DFT results

formula & symmetry & theory & result \\
\hline
Pd4Cu2Al & P1 & DFT (r2SCAN) & minimum palladium–aluminum bond distance d$_{min}$ 2.56 Å; minimum palladium–copper bond distance d$_{min}$ 2.56 Å; d$_{NN}$(Cu–Cu) 2.58 Å \\
Ba2Co2Ge2C & P-1 & DFT (r2SCAN) & ε$_{2}$ at 0.5 eV excluding the intraband (Drude) term 29; ε$_{2}$ at 0.75 eV excluding the intraband (Drude) term 25; ε$_{2}$ at 1 eV excluding the intraband (Drude) term 23; ε$_{2}$ at 1.25 eV excluding the intraband (Drude) term 17; ε$_{2}$ at 1.5 eV excluding the intraband (Drude) term 14; ε$_{2}$ at 2 eV excluding the intraband (Drude) term 11 \\
Ba$_{3}$In$_{2}$Sb$_{4}$ & Pnnm & r2SCAN+rVV10 & modulus of elasticity in shear 18.9 GPa; Young's modulus (Y) 47.5 GPa; ν 0.26; ρ 5.52 g/cm^3; bulk modulus 30.7 GPa; universal anisotropy 0.89 \\
K2VBr4 & Cmmm & r2SCAN+U+rVV10 & mean Bader charge on potassium atoms 0.84 e; mean Bader charge on vanadium atoms 1.36 e; mean Bader charge on bromine atoms -0.76 e \\